Computed values

When the 2D heterojunction of monolayer SnS2 and polar α-In2Se3-structured monolayer In2Te3 (2×2/√3×√3 stacking, 30° rotation, mismatch taken up by the polar layer, its dipole and fourfold-coordinated side facing SnS2) is calculated with optB86b-vdW (remark: not checked against measurements; rough, as the gap is nearly or fully closed), the conduction band discontinuity, Ec(SnS2) − Ec(polar layer) is -0.648 eV and the conduction-band minimum (CBM) energy of SnS2, with the vacuum level below the polar layer set to zero is -5.492 eV. We ran rev-vdW-DF2 on single-layer GaSe-structured InTe atop a polar single layer of α-In2Se3-structured Ga2Se3 (√3×√3 on 2×2 cells, rotated by 30°, the polar layer strained to fit, the polar layer's dipole towards GaSe-type InTe, which lies on its fourfold side) (remark: not checked against measurements) and found that its conduction band offset (GaSe-type InTe's edge minus the polar layer's) is -0.304 eV and its conduction band edge of GaSe-type InTe relative to the vacuum below the polar layer is -5.382 eV.